Simulation summary

Fe3Pt4Ga in P4/mmm by r2SCAN → shear modulus 80 GPa, elastic modulus 214 GPa
ordered Mg0.5Cd0.5SiP2 in I-4, no. 82 by r2SCAN → shear modulus 40 GPa, elastic modulus 104 GPa
tetragonal GeS2 in I-42d, no. 122 by r2SCAN+rVV10 → shear modulus 17 GPa, elastic modulus 42 GPa; vs measured: GeS2 (amorphous): shear modulus 8.9 GPa, Young's modulus 20 GPa
AcCu3 in P63/mmc, no. 194 by r2SCAN → shear modulus 21 GPa, elastic modulus 56 GPa
Li4Mn3O10Ti2 in P-1, no. 2 by r2SCAN+U → shear modulus 62 GPa, elastic modulus 154 GPa
LaRuSi3 in I4mm, no. 107 by r2SCAN → shear modulus 66 GPa, elastic modulus 167 GPa
S32TcTi15 in Cm, no. 8 by r2SCAN → shear modulus 33 GPa, elastic modulus 80 GPa
AsNiO3 in P1, no. 1 by r2SCAN → shear modulus 49 GPa, elastic modulus 126 GPa
Zr3NbSe8 in R-3m by r2SCAN → shear modulus 14 GPa, elastic modulus 35 GPa
BaGeNi2 in Pmmn, no. 59 by r2SCAN → shear modulus 25 GPa, elastic modulus 66 GPa
CaLa2Te3 in P-3m1, no. 164 by r2SCAN+rVV10 → shear modulus 25 GPa, elastic modulus 65 GPa
C2GaGeNb4 in P-6m2, no. 187 by r2SCAN → shear modulus 99 GPa, elastic modulus 255 GPa